* O2 Si1 (Ibam, no. 72), vanadium at the Si position (site 2 of 2), substitution level 1/12: BLYP calculated energy of the lowest unoccupied state relative to the highest occupied state 0.270 eV
* 8H-SiC, Se at the C position (Se$_{\mathrm{C}}$) (site 4 of 4), x_Se = 12.5%: HSE06 calculated energy of the lowest unoccupied state relative to the highest occupied state 0.000 eV
* ordered Mg$_{0.25}$Hg$_{0.5}$Zn$_{0.25}$S (P3m1, no. 156), Cu at the Hg position (Cu$_{\mathrm{Hg}}$) (site 2 of 2), substitution level 1/8: HSE06 calculated energy of the lowest unoccupied state relative to the highest occupied state 0.000 eV
* Se1 Ta2 Te2, neutral vacancy on the Te sublattice (V$_{\mathrm{Te}}$) (site 1 of 2) in a sheet, supercell size: 30 atoms: r2SCAN calculated energy of the lowest unoccupied state relative to the highest occupied state 0.020 eV
* As1 Ga4 N2 P1 (Pmm2, no. 25): HSE06 calculated energy of the lowest unoccupied state relative to the highest occupied state 0.000 eV
* K1 Tl1 (Cmce, no. 64), neutral vacancy on the K sublattice (V$_{\mathrm{K}}$) (next to 4 K and 6 Tl), supercell size: 24 atoms: HSE06 calculated energy of the lowest unoccupied state relative to the highest occupied state 0.000 eV, net μ$_{spin}$ per cell 1 μ_B, largest local magnetic moment (spin contribution) 0.063 μ_B
* As1 Cs2 Tl1 (P2$_1$/m, no. 11), Hg at the Tl position (Hg$_{\mathrm{Tl}}$), x_Hg = 12.5%: N12-SX (remark: doubtful: a missing or small moment may come from starting with too little spin, or none) calculated energy of the lowest unoccupied state relative to the highest occupied state 0.000 eV, net μ$_{spin}$ per cell 0.000 μ_B, largest local magnetic moment (spin contribution) 0.000 μ_B
* ordered Hf$_{0.5}$Zr$_{0.5}$SnS$_4$ (C2/m, no. 12), neutral interstitial Hf (Hf$_{\mathrm{i}}$), supercell size: 24 atoms: HSE06 (remark: doubtful: a label or description may not fit the structure that was computed) calculated energy of the lowest unoccupied state relative to the highest occupied state 0.000 eV